DFT results

| Formula | System | Functional | Remark | Reactive adsorption energy from the gas (negative if exothermic) [eV] |
|---|---|---|---|---|
| hydroxylated α-Al2O3(0001) (15.3 bridging OH per nm²) with adsorbed HI | coverage 0.73 per nm², reacted: split into I (unbound) and H (on O), 1 I-H bond opened | RPBE-D3//r2SCAN+rVV10 | not checked against measurements; other products may be lower | -1.16 |
| 3-hexyne adsorbed on Si(100)-(2×1), with one OH and one H on each dimer, and every OH on the same side of the row | coverage 0.85 per nm², reacted: 2 of its C on 1 Si, inserted into a surface bond, and in the surface 1 Si-Si bond opened | HSE06-D3//r2SCAN+rVV10 | not checked against measurements; other products may be lower | -1.94 |
| MeSH adsorbed on W(110), with half a layer of O in threefold hollows (2×1) | coverage 0.88 per nm², reacted: split into CH3S (on W) and H (on W), 1 S-H bond opened | r2SCAN+rVV10 | not checked against measurements; other products may be lower | -2.48 |
| H2S adsorbed on hydroxylated bixbyite Y2O3(111), with 3.1 bridging OH per nm² | coverage 0.52 per nm², reacted: split into SH (on Y) and H (on O), 1 S-H bond opened | rev-vdW-DF2//r2SCAN+rVV10 | not checked against measurements; other products may be lower | -1.78 |
| Si2H6 adsorbed on Si0.5Ge0.5(100)-(2×1), with one Cl on each dimer atom | coverage 0.82 per nm², reacted: split into SiH3Cl (with Cl from the surface, unbound) and SiH3 (on Ge), 1 Si-Si bond opened | rev-vdW-DF2//r2SCAN+rVV10 | not checked against measurements; one random arrangement of the alloy; other products may be lower | -0.85 |
| In(acac)3 adsorbed on bare Cu(111) | coverage 0.67 per nm², reacted: split into InC10H14O4 (on Cu) and C5H7O2 (on Cu), 2 In-O bonds opened | rev-vdW-DF2 | the same calculation in r2SCAN+rVV10 missed its lab check; other products may be lower | -1.86 |
| α-cristobalite SiO2(101) (4.9 single silanols per nm²) with adsorbed SiCl2 | coverage 0.61 per nm², reacted: SiOHCl2 (with OH from the surface, on Si) | ωB97M-V//r2SCAN+rVV10 | the same calculation in r2SCAN+rVV10 missed its lab check; other products may be lower | -1.61 |
| AlEt3 adsorbed on amorphous InGaZnO4 with 6.9 OH per nm² | coverage 0.86 per nm², reacted: split into AlC4H10 (on O) and C2H5 (on Ga), 1 Al-C bond opened | r2SCAN+rVV10 | not checked against measurements; one small patch, and a learned potential made the glass; counts from the monomer, though the vapour can be largely dimers; the surface is metastable, as it has a lower form; other products may be lower | -2.80 |
| SiCl2/β-Si3N4(0001) with 6.0 NH2 and 6.0 NH per nm² | coverage 0.67 per nm², reacted: SiNH2Cl2 (with NH2 from the surface, on Si) | r2SCAN+rVV10 | not checked against measurements; other products may be lower | -1.96 |
| SiMe3(NEt2) adsorbed on bare α-MoO3(010) | coverage 0.77 per nm², reacted: its Si on 1 O, rearranged, and in the adsorbate 1 Si-C bond opened and 1 C-N bond formed | r2SCAN+rVV10 | not checked against measurements; electrons probably enter the slab's conduction band, so it's sensitive to the cell and method; other products may be lower | -2.35 |
| SiMe3Cl adsorbed on bare hexagonal La2O3(0001) | coverage 0.83 per nm², reacted: split into SiC3H9 (on O) and Cl (on La), 1 Si-Cl bond opened | ωB97M-V//r2SCAN+rVV10 | not checked against measurements; other products may be lower | -2.39 |
| dimethylaluminum chloride on clean Ru(10-10) | coverage 1.09 per nm², reacted: split into AlCH3 (on Ru), CH3 (on Ru) and Cl (on Ru), 1 Al-C and 1 Al-Cl bonds opened | rev-vdW-DF2 | the same calculation in r2SCAN+rVV10 missed its lab check; counts from the monomer, though the vapour can be largely dimers; other products may be lower | -3.46 |